compound & system & method & remark & relaxation energy (charge -1, from the geometry of charge -2) [eV] & Huang Rhys factor (charge -1, from the geometry of charge -2) & effective phonon energy (charge -1, along the -1/-2 configuration coordinate) [meV] & relaxation energy (charge -2, from the geometry of charge -1) [eV] & Huang Rhys factor (charge -2, from the geometry of charge -1) & effective phonon energy (charge -2, along the -1/-2 configuration coordinate) [meV] \\
\hline
alpha-quartz silicon dioxide & As-on-Si substitution next to H at an interstitial site, net spin 1 μB at charge -1 and 0 μB at charge -2, in a metastable form at charge -1 & r2SCAN & one charge is never the lowest (negative U); the pair isn't bound at some charges; such values missed their lab check & 1.74 & 48 & 31 & 1.80 & 66 & 23 \\